DFT results

1. monoclinic HfO₂, boron interstitial defect (Bᵢ), total magnetic moment 1 μB for q = -2 and 0 μB for q = -3, metastable configuration at q = -2: DD-r2SCAN (remark: one charge is never the lowest (negative U)) configuration-coordinate difference ΔQ between the q = -2 and q = -3 equilibrium geometries 2.77 amu^½ Å, maximum displacement of any atom between the q = -2 and q = -3 geometries 0.22 Å